Calculated properties

crystal  system  method  remark  acceptor ionization energy (0/-) [eV]  E_c − ε(0/-) [eV]  ε(+/-) − E_v [eV]  E_c − ε(+/-) [eV]
amorphous O-In-Ga-Zn (14.3 at.% In, 14.3 at.% Ga and 14.3 at.% Zn, balance O)  substitutional P on the O site, avg. over sites  HSE06 hybrid DFT  this method failed its lab check; a learned potential made the glass  1.91  0.78  2.60  0.09